DFT results

With r²SCAN, we obtain for orthorhombic BaGa2MgSi [Imm2] an interband part of Im ε(ω) at a photon energy of 0.5 eV of 48, an interband part of Im ε(ω) at a photon energy of 0.75 eV of 26, an interband part of Im ε(ω) at a photon energy of 1 eV of 25, an interband part of Im ε(ω) at a photon energy of 1.25 eV of 21, an interband part of Im ε(ω) at a photon energy of 1.5 eV of 22 and an interband part of Im ε(ω) at a photon energy of 2 eV of 22. Calculations on cubic InRuY4 [F-43m] with r²SCAN yield a density of states at the Fermi level of 0.74 per eV per atom. Measurements on TiO2 (anatase, I41/amd) find a hole mass of 0.8 m_e (298 K) and a hole mass of 0.8 m_e. Calculations on TiO2 [Pnma] with r²SCAN yield a b-axis hole effective mass of 1.9 m_0, an effective hole mass along the crystallographic c axis of 3.9 m_0 and an effective mass of holes in the a direction of 7.8 m_0. Calculations on trigonal PSi6V10 [P-31m] with r²SCAN yield a (ρλ)_max (worst transport axis) of 19.1 ×10⁻¹⁶ Ω m² and a current spin polarisation P of -19 %. Calculations on rhombohedral C2MoZr [R-3m] with r²SCAN yield an average Bader charge of Zr of 1.98 e, an average Bader charge of Mo of 1.49 e and an average Bader charge of C of -1.73 e. With r2SCAN+rVV10, we obtain for monoclinic BiGe2La6Te3 [C2/m] a shortest La–Ge distance of 3.05 Å, a shortest La–Bi distance of 3.22 Å and a shortest La–Te distance of 3.23 Å. Calculations on tetragonal FeIn3Sc4 [P4/mmm] with r²SCAN yield a normalized volume derivative of the magnetic moment, (V/M)(dM/dV) of 1.32 and an incompressibility K of 74.5 GPa. With r2SCAN+rVV10, we obtain for monoclinic CePaRb2Se4 [P2/m] a magnitude of the Ce spin magnetic moment with spin-orbit coupling of 1.11 μB, a magnitude of the Pa spin magnetic moment with spin-orbit coupling of 1.26 μB and a net spin moment with SOC of 2.89 μB per formula unit. With r2SCAN+rVV10, we obtain for C6H20I4N2O2Pb [P21/c] an electron mass parallel to the b-axis of 0.22 m_0, an electron mass parallel to the c-axis of 0.24 m_0 and a conduction-band effective mass along the bc-plane normal of 44 m_0. Calculations on NaBaPdH3 [P63/mmc] with r²SCAN yield an average Bader charge of Na of 0.82 e, an average Bader charge of Ba of 1.34 e, an average Bader charge of Pd of -0.54 e and an average Bader charge of H of -0.54 e. Calculations on C24H40N2O4 [P-1] with r2SCAN+rVV10 yield a Pugh ratio (K/G) of 2.97, a longitudinal acoustic velocity of 4.28 km/s, a shear-wave speed c_s of 2.06 km/s, an average sound velocity of 2.32 km/s, a Debye characteristic temperature of 347 K and a κ_min of 1.2 W/(m·K). Calculations on LaNiRhGaSn [P4/nmm] with r²SCAN yield a density of states at the Fermi level of 0.67 per eV per atom. With r²SCAN, we obtain for tetragonal Ga5IrLa [P4/mmm] a PDOS(E_F) of lanthanum 5d orbitals per eV per atom of La of 0.30, a PDOS(E_F) of lanthanum 4f orbitals per eV per atom of La of 0.13, a PDOS(E_F) of iridium 5d orbitals per eV per atom of Ir of 0.29, a PDOS(E_F) of gallium 4s orbitals per eV per atom of Ga of 0.049 and a PDOS(E_F) of gallium 4p orbitals per eV per atom of Ga of 0.21. Calculations on ZrNb2AlB8 [P6/mmm] with r²SCAN yield an average Bader charge of Zr of 1.56 e, an average Bader charge of Nb of 1.39 e, an average Bader charge of Al of 2.33 e and an average Bader charge of B of -0.83 e. With r2SCAN+rVV10, we obtain for triclinic C9H11NO3S [P-1] an energy above the convex hull of 366 meV/atom, an energy of cohesion of 4.58 eV/atom and a density ρ of 1.60 g cm⁻³. With r²SCAN, we obtain for hexagonal CuHf6Sb2 [P-62m] a mean interband ε″ (800–2500 nm) of 26. With HSE06, we obtain for triclinic Cl8MnNa2Tl [P-1] a calculated E_g (direct) of 2.32 eV and a calculated band-gap energy (incl. SOC) of 2.30 eV. With r2SCAN+rVV10, we obtain for orthorhombic BiMgSbSr2 [Cmc21] a shear modulus G of 20.4 GPa, an elastic modulus (E) of 50.8 GPa, a Poisson ratio of 0.25, a density ρ of 5.08 g cm⁻³, an incompressibility K of 31.8 GPa and a universal anisotropy factor A_U of 0.86. Calculations on hexagonal AsBiC2Zr4 [P-6m2] with r²SCAN yield an interband part of Im ε(ω) at a photon energy of 3 eV of 11 and an interband part of Im ε(ω) at a photon energy of 5 eV of 9.5. Calculations on trigonal MnO6PdRh [P-31c] with r²SCAN yield a mean atomic volume of 9.8 Å^3/atom. Calculations on tetragonal AgIn3Mg4 [P4/mmm] with r²SCAN yield an interband part of Im ε(ω) at a photon energy of 3 eV of 7.6 and an interband part of Im ε(ω) at a photon energy of 5 eV of 2.1. Calculations on monoclinic IrLiO6Sm2 [P21/c] with r²SCAN yield a bulk modulus B of 132 GPa. Calculations on hexagonal H3O3Y with r²SCAN yield an effective mass of conduction electrons within the a–b plane of 0.65 m_0 and an electron mass parallel to the c-axis of 0.59 m_0. With r²SCAN, we obtain for cubic F6HoKRb2 [Fm-3m] an average Bader volume of Rb of 29.5 Å3, an average Bader volume of K of 17.6 Å3, an average Bader volume of Ho of 12.6 Å3 and an average Bader volume of F of 18.5 Å3.